First-principles data

Cs₃Te₂S in P6̄2m was studied in r2SCAN+rVV10, where its ⟨q_Bader⟩(Cs) equals 0.77 e, its ⟨q_Bader⟩(Te) equals -0.76 e and its ⟨q_Bader⟩(S) equals -0.79 e.
Na₂HgMnCl₆ in P2₁/c was studied in r2SCAN+U, where its ⟨q_Bader⟩(Na) equals 0.90 e, its ⟨q_Bader⟩(Hg) equals 0.97 e, its ⟨q_Bader⟩(Mn) equals 1.47 e and its ⟨q_Bader⟩(Cl) equals -0.70 e.
Within DFT-r2SCAN, Gd4Si3S12 in P21/c is found to have a ⟨q_Bader⟩(Gd) of 1.98 e, a ⟨q_Bader⟩(Si) of 2.72 e and a ⟨q_Bader⟩(S) of -1.34 e.
Ba2RuIrGe2 in P-4m2 was studied in r2SCAN+rVV10, where its ⟨q_Bader⟩(Ba) equals 1.06 e, its ⟨q_Bader⟩(Ru) equals -0.44 e, its ⟨q_Bader⟩(Ir) equals -1.00 e and its ⟨q_Bader⟩(Ge) equals -0.34 e.
Within DFT-r2SCAN, Hf₂V₃Pt in R3̄m is found to have a ⟨q_Bader⟩(Hf) of 1.27 e, a ⟨q_Bader⟩(V) of 0.02 e and a ⟨q_Bader⟩(Pt) of -2.61 e.
Y6Ir2AuTe3 in C2/m was studied in r2SCAN+rVV10, where its ⟨q_Bader⟩(Y) equals 1.73 e, its ⟨q_Bader⟩(Ir) equals -2.34 e, its ⟨q_Bader⟩(Au) equals -1.56 e and its ⟨q_Bader⟩(Te) equals -1.37 e.
C22H13ClN2 in P-1 was studied in r2SCAN+rVV10, where its ⟨q_Bader⟩(C) equals 0.08 e, its ⟨q_Bader⟩(H) equals 0.07 e, its ⟨q_Bader⟩(N) equals -1.25 e and its ⟨q_Bader⟩(Cl) equals -0.26 e.
Within r2SCAN+U+rVV10, C10H22CoN4O16P4 in P-1 is found to have a ⟨q_Bader⟩(N) of -1.35 e, a ⟨q_Bader⟩(H) of 0.41 e, a ⟨q_Bader⟩(Co) of 1.51 e, a ⟨q_Bader⟩(C) of 0.33 e, a ⟨q_Bader⟩(P) of 3.61 e and a ⟨q_Bader⟩(O) of -1.43 e.
BaCoGa₄ in Pmma was studied in DFT-r2SCAN, where its ⟨q_Bader⟩(Ba) equals 1.19 e, its ⟨q_Bader⟩(Co) equals -0.61 e and its ⟨q_Bader⟩(Ga) equals -0.15 e.
Within DFT-r2SCAN, ScRuCuAl in Pmmm is found to have a ⟨q_Bader⟩(Sc) of 1.50 e, a ⟨q_Bader⟩(Ru) of -1.84 e, a ⟨q_Bader⟩(Cu) of -0.99 e and a ⟨q_Bader⟩(Al) of 1.33 e.
Within DFT-r2SCAN, Mg₃Rh₄Ge in P4/mmm is found to have a ⟨q_Bader⟩(Mg) of 1.59 e, a ⟨q_Bader⟩(Rh) of -1.26 e and a ⟨q_Bader⟩(Ge) of 0.25 e.
Sr2Pd3Ga4Si in P-4m2 was studied in DFT-r2SCAN, where its ⟨q_Bader⟩(Sr) equals 1.40 e, its ⟨q_Bader⟩(Pd) equals -0.95 e, its ⟨q_Bader⟩(Ga) equals 0.13 e and its ⟨q_Bader⟩(Si) equals -0.44 e.
Within DFT-r2SCAN, Y2Ag5Zn5 in Pmmm is found to have a ⟨q_Bader⟩(Y) of 1.72 e, a ⟨q_Bader⟩(Ag) of -0.61 e and a ⟨q_Bader⟩(Zn) of -0.08 e.
K₂Ca₃Cl₈ in C2/m was studied in r2SCAN+rVV10, where its ⟨q_Bader⟩(K) equals 0.87 e, its ⟨q_Bader⟩(Ca) equals 1.59 e and its ⟨q_Bader⟩(Cl) equals -0.82 e.
Cr₂Rh₆Pd in C2/m was studied in DFT-r2SCAN, where its ⟨q_Bader⟩(Cr) equals 1.01 e, its ⟨q_Bader⟩(Rh) equals -0.28 e and its ⟨q_Bader⟩(Pd) equals -0.36 e.
La₃YRu₂ in C2/m was studied in DFT-r2SCAN, where its ⟨q_Bader⟩(La) equals 1.00 e, its ⟨q_Bader⟩(Y) equals 1.38 e and its ⟨q_Bader⟩(Ru) equals -2.19 e.